DFT results

the reaction SiClF* → SiF* + Cl* on Ni/Si-terminated NiSi(111) | r2SCAN+rVV10//rev-vdW-DF2 (remark: the same calculation in rev-vdW-DF2 missed its lab check; no saddle, as the path falls straight to the products) | maximum energy along the proposed reaction path, relative to the adsorbed reactant 0.18 eV
the reaction SiH2SiH2* → 2 SiH2* on Si-terminated CoSi2(111) | r2SCAN+rVV10//rev-vdW-DF2 (remark: the same calculation in rev-vdW-DF2 missed its lab check; a bond is so stretched that an adsorbate may be little more than its pieces; no saddle was found on the path) | maximum energy along the proposed reaction path, relative to the adsorbed reactant 0.01 eV
reaction Co(tmeda)(C2H5)Cl* → Co(tmeda)Cl* + C2H5* on Al/Co-terminated CoAl(110), tmeda: tetramethylethylenediamine | optB88-vdW//rev-vdW-DF2 (remark: the same calculation in rev-vdW-DF2 missed its lab check; the program warned about an electronic state; a lower path, on which other bonds change too, may exist; no saddle, as the path falls straight to the products) | maximum energy along the proposed reaction path, relative to the adsorbed reactant 0.25 eV
the reaction Al(CH3)2* → Al(CH3)* + CH3* on Al-terminated Al3Ta(110) | optB88-vdW//rev-vdW-DF2 (remark: the same calculation in rev-vdW-DF2 missed its lab check; no saddle was found on the path; the top lies below the separated reactants or products) | maximum energy along the proposed reaction path, relative to the adsorbed reactant 0.12 eV
dissociation of adsorbed WOBr3 into adsorbed WBr3 and O on W(110) | r2SCAN+rVV10//rev-vdW-DF2 (remark: the same calculation in rev-vdW-DF2 missed its lab check; a bond is so stretched that an adsorbate may be little more than its pieces; the barrier may be far too high, as the path may not begin at the reactant's lowest pose; no saddle, as the path falls straight to the products; a reactant or product has no intact minimum; further bonds break past the saddle) | maximum energy along the proposed reaction path, relative to the adsorbed reactant 0.39 eV
elementary step Al(CH3CH(CH2)CH3)2F* → Al(CH3CH(CH2)CH3)2* + F* over the Al–Ni-terminated (110) surface of NiAl | optB88-vdW//rev-vdW-DF2 (remark: the same calculation in rev-vdW-DF2 missed its lab check; no saddle was found on the path; the top lies below the separated reactants or products) | maximum energy along the proposed reaction path, relative to the adsorbed reactant 0.59 eV | highest energy on the proposed pathway, relative to the vapour-phase reactant -1.29 eV
hydrogen abstraction from Ru(CH3CH(CH2)CH3)Cl(CO)3* by the Al-terminated RuAl(100) surface to form Ru(CH3C(CH2)CH3)Cl(CO)3* and H* | RPBE//rev-vdW-DF2 (remark: the barrier may be too low, as DFT didn't follow the whole path; a much lower path may exist; no saddle was found on the path) | maximum energy along the proposed reaction path, relative to the adsorbed reactant 1.39 eV
dissociation of adsorbed SiHCl into adsorbed SiH and Cl on Rh(211) | r2SCAN+rVV10//rev-vdW-DF2 (remark: the same calculation in rev-vdW-DF2 missed its lab check; no saddle, as the path falls straight to the products; the slab's lower magnetic state isn't used) | maximum energy along the proposed reaction path, relative to the adsorbed reactant 0.08 eV
splitting of surface-bound NO into adsorbed nitrogen and oxygen atoms on Mo(110) | r2SCAN+rVV10//rev-vdW-DF2 (remark: the same calculation in rev-vdW-DF2 missed its lab check; no saddle was found on the path) | maximum energy along the proposed reaction path, relative to the adsorbed reactant 0.00 eV
SiH3I_ad → SiH3_ad + I_ad on RhSi(011) (MnP-type, Si-terminated, axes b < a < c) | optB88-vdW//rev-vdW-DF2 (remark: the same calculation in rev-vdW-DF2 missed its lab check; a pose with a barely broken bond is lower; no saddle was found on the path) | maximum energy along the proposed reaction path, relative to the adsorbed reactant 0.14 eV
reaction Ir(C2H4)(Cp)* → Ir(C2H4)* + (Cp)* on Ir(211) | rev-vdW-DF2 (remark: this method missed its lab check; no saddle, as the path falls straight to the products) | maximum energy along the proposed reaction path, relative to the adsorbed reactant 0.03 eV
the reaction SiClI2* → SiClI* + I* on Ni-terminated δ-Ni2Si(100) (axes b < a < c) | rev-vdW-DF2 (remark: this method missed its lab check; a bond is so stretched that an adsorbate may be little more than its pieces; the path may not begin at the reactant's pose; no saddle was found on the path) | maximum energy along the proposed reaction path, relative to the adsorbed reactant 0.07 eV
dissociation of adsorbed CHOH into adsorbed COH and H on Co(0001) | rev-vdW-DF2 (remark: this method missed its lab check; no saddle was found on the path) | maximum energy along the proposed reaction path, relative to the adsorbed reactant 0.16 eV
the reaction Ti(cyclo[CCHCHCHCHCH])* → Ti* + cyclo[CCHCHCHCHCH]* on Al-terminated γ-TiAl(110) | rev-vdW-DF2 (remark: this method missed its lab check; no saddle was found on the path; the top lies below the separated reactants or products) | maximum energy along the proposed reaction path, relative to the adsorbed reactant 1.71 eV
MoOI2(a) → MoOI(a) + I(a) on the Si-terminated (112) face of the tetragonal polymorph of MoSi2 | r2SCAN+rVV10//rev-vdW-DF2 (remark: the same calculation in rev-vdW-DF2 missed its lab check; the surface itself rearranges; no saddle, as the path falls straight to the products; the top lies below the separated reactants or products) | maximum energy along the proposed reaction path, relative to the adsorbed reactant -0.02 eV
fragmentation of cyclo[C(CH2CH3)(SiH)CHCHCHCH] into ethylcyclopentadienyl and SiH (all species adsorbed) on the (011) plane of IrSi (Si termination, axes ordered b < a < c) | optB88-vdW//rev-vdW-DF2 (remark: the same calculation in rev-vdW-DF2 missed its lab check; no saddle, as the path falls straight to the products) | maximum energy along the proposed reaction path, relative to the adsorbed reactant 0.58 eV
H elimination from adsorbed cyclo[CH2CH2CH2CH2CH2CH2] to adsorbed cyclo[CH2CH2CH2CH2CH2CH] plus adsorbed H on the Si-terminated Mo5Si3(110) surface | r2SCAN+rVV10//rev-vdW-DF2 (remark: the same calculation in rev-vdW-DF2 missed its lab check; no saddle was found on the path) | maximum energy along the proposed reaction path, relative to the adsorbed reactant 1.05 eV | highest energy on the proposed pathway, relative to the vapour-phase reactant 0.54 eV
reaction SiI3* → SiI2* + I* on Si-terminated ZrSi2(021) (axes c < a < b) | optB88-vdW//rev-vdW-DF2 (remark: the same calculation in rev-vdW-DF2 missed its lab check; no saddle, as the path falls straight to the products; the top lies below the separated reactants or products) | maximum energy along the proposed reaction path, relative to the adsorbed reactant -0.02 eV
transfer of the cyclo-CCHCHCHCHCH ligand from the Ru adatom of Ru(cyclo-CCHCHCHCHCH)* to the Ru(10-15) surface | rev-vdW-DF2 (remark: this method missed its lab check; no saddle, and the path may rise further) | maximum energy along the proposed reaction path, relative to the adsorbed reactant 0.30 eV
the reaction SiH2Cl2* → SiHCl2* + H* on Si-terminated C54-TiSi2(111) | r2SCAN+rVV10//rev-vdW-DF2 (remark: the same calculation in rev-vdW-DF2 missed its lab check; no saddle, as the path falls straight to the products; the top lies below the separated reactants or products) | maximum energy along the proposed reaction path, relative to the adsorbed reactant -0.06 eV | highest energy on the proposed pathway, relative to the vapour-phase reactant -0.53 eV
decomposition of surface-bound Ir(PF3) to Ir* and PF3* on Al/Ir-terminated IrAl (110) | r2SCAN+rVV10//rev-vdW-DF2 (remark: the same calculation in rev-vdW-DF2 missed its lab check; no saddle, as the path falls straight to the products) | maximum energy along the proposed reaction path, relative to the adsorbed reactant 1.16 eV
decomposition of adsorbed SiH2OC(CH3)(CHC(CH3)(O)) to adsorbed SiHOC(CH3)(CHC(CH3)(O)) and an adsorbed hydrogen atom on the silicon-terminated (011) surface of PtSi (indexed with b < a < c) | optB88-vdW//rev-vdW-DF2 (remark: the same calculation in rev-vdW-DF2 missed its lab check; an earlier saddle may be higher; no saddle was found on the path) | maximum energy along the proposed reaction path, relative to the adsorbed reactant 0.06 eV
the reaction Mo(NH3)(CO)2* → Mo(NH3)(CO)* + CO* on Mo/N-terminated β-Mo2N(001) | RPBE//rev-vdW-DF2 (remark: the surface itself rearranges; no saddle, as the path falls straight to the products) | maximum energy along the proposed reaction path, relative to the adsorbed reactant 0.93 eV
the reaction SiH2I* → SiH2* + I* on Ru/Si-terminated CsCl-type RuSi(110) | optB88-vdW//rev-vdW-DF2 (remark: the same calculation in rev-vdW-DF2 missed its lab check; no saddle was found on the path) | maximum energy along the proposed reaction path, relative to the adsorbed reactant 0.18 eV